DFT results

Calculations on C$_{7}$H$_{3}$ClN$_{2}$O$_{2}$ in P$\bar{1}$ (+2.25% biaxial strain in the (001) plane, other dimensions held) with DD-RSH-CAM yield a computed smallest direct gap of 5.937 eV.
With HSEsol, we obtain for Xe in P63/mmc (at 1.5 GPa) a computed smallest direct gap of 7.296 eV and a hole mass (harmonic mean over directions) of 1.179 m_e. Experimentally, Xe (solid, Fm-3m) at ambient pressure has a band gap of 9.27 eV.
With HSE06, we obtain for CaAl$_{2}$O$_{4}$ in P2$_{1}$/m a computed smallest direct gap of 6.902 eV.
Calculations on PbGe2SSe2 in Imm2 with PBEsol yield a computed smallest direct gap of 0.184 eV.
Calculations on Ge$_{2}$S$_{3}$H$_{2}$ in R$\bar{3}$ (at 6 GPa) with GW (G0W0 from PBEsol) yield a computed smallest direct gap of 3.303 eV.
With r²SCAN, we obtain for MgCd$_{2}$Zn$_{3}$S$_{6}$ in P3m1 (+2% biaxial strain in the (11-20) plane, other dimensions held) a computed smallest direct gap of 1.803 eV.
With PBE0, we obtain for Pb$_{4}$GeS$_{2}$Se$_{3}$ in R$\bar{3}$m a computed smallest direct gap of 1.243 eV.
Calculations on NaCdF$_{3}$ in R3c (+2% uniaxial strain along [11-20], other dimensions held) with r²SCAN yield a computed smallest direct gap of 4.151 eV.